Calculated properties

When Sr2GeO4 (P2_1/c) is calculated with r2SCAN+D3(BJ), the lowest zone-centre optic mode frequency (negative when imaginary) is 65.88 cm^-1, the direction-averaged optical dielectric constant is 3.232 and the long-wavelength refractive index n∞ averaged over polarisation directions is 1.798.
When Rb2KTcO4 (I-4) is calculated with r2SCAN meta-GGA, the lowest zone-centre optic mode frequency (negative when imaginary) is 53.28 cm^-1, the direction-averaged optical dielectric constant is 3.076 and the long-wavelength refractive index n∞ averaged over polarisation directions is 1.754.
We ran DFT (PBEsol) on Ca4SeTe3 (R3m) and found that its lowest zone-centre optic mode frequency (negative when imaginary) is 11.71 cm^-1.
When ZrIrNiSi2 (I-4m2) (on the lattice of ZrCoNiSi2) is calculated with DFT (PBEsol), the lowest zone-centre optic mode frequency (negative when imaginary) is 160.4 cm^-1.
We ran DFT (PBEsol) on Na3AuC4N4 (R3c) and found that its lowest zone-centre optic mode frequency (negative when imaginary) is 28.71 cm^-1, its direction-averaged optical dielectric constant is 2.891, its long-wavelength refractive index n∞ averaged over polarisation directions is 1.700 and its birefringence Δn (ne − no) is -0.051.
We ran DFT (PBEsol) on LiHg2BSe4 (I-4) (+3% biaxial strain in the (001) plane, other dimensions held) and found that its lowest zone-centre optic mode frequency (negative when imaginary) is 29.50 cm^-1.
We ran SevenNet-l3i5 (machine-learned potential) on CsNaMg2Sb2 (P-3m1) (on the lattice of CsNaCd2Sb2) and found that its lowest zone-centre optic mode frequency (negative when imaginary) is 31.82 cm^-1.
When Y5AlSb6 (R3) is calculated with MACE-MPA-0 (machine-learned potential), the lowest zone-centre optic mode frequency (negative when imaginary) is 42.11 cm^-1.